MnCl2 (bulk) (R-3m), etch reaction MnCl2(s) + HCOOH(g) → MnCl(HCOO)(g) + HCl(g) | RPBE//r2SCAN+rVV10 (remark: only r2SCAN+rVV10 has a lab check's verdict) | net reaction energy per atom removed: 1.20 eV
fluorinated monoclinic HfO2(-111), with 18.3 F per nm², reaction Hf* + 4 F* + 2 pyridine(g) → Hf vacancy + HfF4(py)2(g) (py = pyridine) at a top Hf atom (originally bonded to 6 F; already out on the surface, 6.3 Å from its lattice site), in a rebuilt form of the surface, 1.31 nm² cell | HSE06-D3(BJ)//r2SCAN+rVV10 (remark: not checked against measurements; the surface has many rebuilt forms, and lower ones may exist; the surface is metastable, as it has a lower form) | net reaction energy per atom removed: 0.34 eV